First-principles data

DFT (PBEsol) predicts that Cd4SSe3 in P3m1 has an elastic constant C33 of 85.35 GPa, an elastic constant C44 of 13.04 GPa, a Poisson's ratio (Hill average) of 0.371, a longitudinal speed of sound in a polycrystal of 3.695 km/s, a transverse speed of sound in a polycrystal of 1.671 km/s and an elastic Debye temperature of 186.2 K.
DFT (PBEsol) predicts that RbPbBi in P6$_{3}$mc, No. 186 has an elastic constant C33 of 25.42 GPa, an elastic constant C44 of 11.41 GPa, a Poisson's ratio (Hill average) of 0.284, a longitudinal speed of sound in a polycrystal of 2.164 km/s, a transverse speed of sound in a polycrystal of 1.189 km/s and an elastic Debye temperature of 114.1 K.